Simulation summary

We ran r²SCAN on a N_i center in Ta2S (#57) and found that its binding energy of an extra nitrogen atom to the host lattice is 1.35 eV, its volume change on inserting one N atom is 4.5 Å3 and its net cell magnetic moment change ΔM for one added N atom is 0.00 μ_B.
We ran r²SCAN on a N_i center in CoB (#62) and found that its binding energy of an extra nitrogen atom to the host lattice is -3.85 eV, its volume change on inserting one N atom is 11.7 Å3 and its net cell magnetic moment change ΔM for one added N atom is 0.92 μ_B.
We ran r2SCAN+rVV10 on interstitial N in La2Co (C2/m) and found that its binding energy of an extra nitrogen atom to the host lattice is 2.68 eV, its volume change on inserting one N atom is -11.3 Å3 and its net cell magnetic moment change ΔM for one added N atom is 0.00 μ_B.
We ran r²SCAN on interstitial N in Zr3Ge (P42/n) and found that its binding energy of an extra nitrogen atom to the host lattice is 2.72 eV, its volume change on inserting one N atom is 6.9 Å3 and its net cell magnetic moment change ΔM for one added N atom is 0.11 μ_B.
We ran r2SCAN+rVV10 on a N_i center in In7AlP8 (#216) and found that its binding energy of an extra nitrogen atom to the host lattice is -1.54 eV, its volume change on inserting one N atom is 15.2 Å3 and its net cell magnetic moment change ΔM for one added N atom is 1 μ_B.
When a N_i center in CaCu4P2 (#136) is calculated with r²SCAN, the binding energy of an extra nitrogen atom to the host lattice is -1.65 eV, the volume change on inserting one N atom is 12.2 Å3 and the net cell magnetic moment change ΔM for one added N atom is 0.00 μ_B.
We ran r²SCAN on a N_i center in cubic TiAl3 and found that its binding energy of an extra nitrogen atom to the host lattice is 0.31 eV, its volume change on inserting one N atom is 4.8 Å3 and its net cell magnetic moment change ΔM for one added N atom is 0.00 μ_B.
When a N_i center in HfAs2 (#62) is calculated with r²SCAN, the binding energy of an extra nitrogen atom to the host lattice is -1.50 eV, the volume change on inserting one N atom is 14.2 Å3 and the net cell magnetic moment change ΔM for one added N atom is 0.00 μ_B.
We ran r2SCAN+rVV10 on a N_i center in CdBeTe2 (#33) and found that its binding energy of an extra nitrogen atom to the host lattice is -2.05 eV, its volume change on inserting one N atom is 13.9 Å3 and its net cell magnetic moment change ΔM for one added N atom is 1 μ_B.
When interstitial N in Nb2C (P-3m1) is calculated with r²SCAN, the binding energy of an extra nitrogen atom to the host lattice is 2.27 eV, the volume change on inserting one N atom is 1.4 Å3 and the net cell magnetic moment change ΔM for one added N atom is 0.00 μ_B.
We ran r²SCAN on a N_i center in CaRu2B2 (#139) and found that its binding energy of an extra nitrogen atom to the host lattice is 1.19 eV, its volume change on inserting one N atom is 0.8 Å3 and its net cell magnetic moment change ΔM for one added N atom is 0.00 μ_B.
We ran r²SCAN on a N_i center in Fe2GeSi (#123) and found that its binding energy of an extra nitrogen atom to the host lattice is -1.09 eV, its volume change on inserting one N atom is 13.3 Å3 and its net cell magnetic moment change ΔM for one added N atom is 3.52 μ_B.